DFT results

Formula  System  Theory  Remark  EB(W 4f7/2) (EF = 0, calibrated to one experimental line) [eV]  W 4f7/2 binding energy shift relative to the substrate peak [eV]
bare W(110)  surface W atom (bonded to 10 W, and to C and O of the adsorbate; 0.1 Å above the adsorbate-free surface's top heavy atom) beside intact adsorbed acetone, coverage 0.88 per nm²  RPBE ΔSCF on r2SCAN+rVV10 geometries  its lab check passed, but had no case like this  31.31  -0.08